Calculated properties

1. orthorhombic Cr6FePt5 [#71]: SCAN+rVV10 (remark: doubtful: it includes the strain energy of another functional's geometry) formation energy from the elements -0.3 eV/atom
2. tetragonal Cu6AgAuZn4 [#139]: PET-OMat-S (machine-learned potential) formation energy from the elements -0.1 eV/atom
3. orthorhombic Au4AgSb [#65]: PBEsol formation energy from the elements 0.0 eV/atom
4. monoclinic Ba4Cu2S5O [#12]: r2SCAN (remark: doubtful: it includes the strain energy of another functional's geometry) formation energy from the elements -1.7 eV/atom
5. CaSr3Pd [I4mm]: r2SCAN+SOC formation energy from the elements -0.3 eV/atom
6. cubic VSi [#225]: MS2 formation energy from the elements 0.1 eV/atom
7. monoclinic AgAlSiTe2Se2 [#5], C2 order with 33% unlike pairs: r2SCAN formation energy from the elements -0.4 eV/atom
8. monoclinic C4H4Br2HgN2 [#15]: MS-PBEl (remark: doubtful: it includes the strain energy of another functional's geometry) formation energy from the elements 0.0 eV/atom